| compound | space group | case | method | remark | result |
|---|---|---|---|---|---|
| amorphous phase of In-Ga-Zn-O with 1:3:6 cation stoichiometry | - | O atom (bonded to 1 In, 1 Ga and 2 Zn; 3.11 Å from the defect) at an O vacancy (charge 0; the missing O was bonded to 2 Ga and 1 Zn; nearest metals Ga at 1.3 Å, Ga at 1.3 Å, Zn at 3.0 Å, Zn at 3.0 Å and Zn at 3.5 Å) | HSE06 on r²SCAN geometries | such values missed their lab check; a learned potential made the glass; includes a lasting rearrangement of the glass | NQCC C_Q for ¹⁷O -2.72 MHz |
| (0001) surface of titanium carrying 7.6 F per nm² on the terrace | - | etch step *TiF + *F → TiF2(g) (the Ti is an adatom, and takes F from the terrace), in-plane supercell area: 1.19 nm2 | RPBE//r²SCAN+rVV10 | not checked against measurements; its electronic state is in doubt; r2SCAN+rVV10's magnetism here may be an artefact; the initial surface has a lower form | ΔE_rxn (to adsorbed products) 0.21 eV; E(adsorbed product, lowest form found) − E(reactant state) 0.11 eV |
| amorphous Al2O3 with 7.2 OH per nm² | - | MoO2Cl2 adsorbed on a full inhibitor layer of bis(dimethylamino)dimethylsilane (bound by SiMe2(NMe2)2 + H* → SiC4H12N* + C2H7N; 1.8 per nm²), 1.11 nm² cell, gas at 10 Pa | transition-state theory on rev-vdW-DF2//r²SCAN+rVV10 | not checked against measurements; one patch of a glass that a learned potential made; the slab has a lower form; with estimated vibrations | log10 of the equilibrium fractional coverage of the molecular (non-dissociated) precursor state at 400 °C, ignoring its reactions -4.7 |
| the aqueous cleavage of the Si-N bond of Si(NH2)3-N(CH3)SiH3 (a cluster model of SiCN) by water (helped by H3PO4) | - | 3 further explicit waters, etchant at 1 mol/L, associative path | ωB97M-V/SMD//B3LYP-D4 | this method missed its lab check; in ωB97M-V/SMD it lies below a neighboring minimum, so is no barrier from that side | ΔG(TS5) vs. separated reactants (2 H transfers, 25 °C) -48.6 kJ/mol; Gibbs energy of the seventh transition state relative to the separated reactants (H transfer, 25 °C) -44.1 kJ/mol; Gibbs energy of the eighth transition state relative to the separated reactants (H transfer, 25 °C) -42.0 kJ/mol |
| CoSi | P213 | free-standing 0.51 nm thick (111) film, 8 atomic layers, unlike faces with the top one Co-terminated and cut 0.71 Å above the next Si layer | DFT (r2SCAN) | a lower magnetic state may have been missed; magnetic here, unlike the bulk, perhaps spuriously; functionals differ widely on its moments | largest local magnetic moment on any atom 1.13 μB; minimum atomic magnetic moment m_min (negative when opposite to the largest moment) -0.59 μB; net magnetic moment per 16-atom cell (sum of atomic moments) 6.24 μB |
| gas-phase unimolecular decomposition of the WFCl cation to WCl + F⁺ | - | - | ωB97M-V//ωB97X-D3(BJ) | not checked against measurements; includes a large, rough spin-orbit shift | E_diss at 0 K 15.19 eV |
| CH3CHNHCH3 adsorbed on the Ru (10-15) facet | - | - | r²SCAN+rVV10//rev-vdW-DF2 | the same calculation in rev-vdW-DF2 missed its lab check | E_f [CH4(g)/NH3(g)/H2(g) reference] 1.02 eV |
| gas-phase dissociative ionization e⁻ + SiH2(OSiMe3) → SiH(OSiMe3) + H⁺ + 2 e⁻ | - | - | CCSD(T)//ωB97X-D3(BJ) | not checked against measurements | 0 K thermochemical threshold energy 16.01 eV |
| Hf(OMe)4 adsorbed on TiN(111), with a full layer of O in the places of the next N, and H on one O in three | - | undissociated, 1.08 molecules/nm² | r²SCAN+rVV10 | an idealized termination | shortest Hf-O bond length between adsorbate and surface 2.16 Å; minimum H-bond length, surface O-H···O (H···acceptor distance) 1.45 Å; largest change in Hf–O bond distance upon adsorption 0.093 Å; largest change in C–O bond distance upon adsorption 0.024 Å |
| amorphous Si3N4 surface with 4.3 NH2 nm⁻² and 4.3 NH nm⁻² | - | MoO2Cl2 adsorbed on a full inhibitor layer of acetic acid (bound by AcOH + NH2* → C2H3O2* + NH3; 4.3 per nm²), less one molecule per cell,, surface cell area 1.16 nm², p = 10 Pa | transition-state theory on ωB97M-V//r²SCAN+rVV10 | not checked against measurements; one patch of a glass that a learned potential made; the slab has a lower form; with estimated vibrations | log10 of the equilibrium fractional coverage of the molecular (non-dissociated) precursor state at 400 °C, ignoring its reactions -3.2 |
| w-AlN with 50% Sc on the cation sublattice, ordered as complete columns parallel to c | - | no applied stress or strain, Al24Sc24N48 cell, mono-domain | hybrid DFT (HSE06) | uncertain, as one strain is very soft; functionals disagree widely | 33 component of the piezoelectric strain tensor d 85.4 pm/V |
| dissociation of adsorbed SiI3CH3 into adsorbed CH3 and SiI3 on Si-terminated C49 TiSi2(021) (lattice parameters a < c < b) | - | - | optB88-vdW//rev-vdW-DF2 | the same calculation in rev-vdW-DF2 missed its lab check; a lower path, on which other bonds change too, may exist; only an estimate, as no saddle converged | intrinsic activation energy of the surface step, from the adsorbed reactant 0.67 eV; transition-state energy referenced to the vapour-phase reactant 0.01 eV |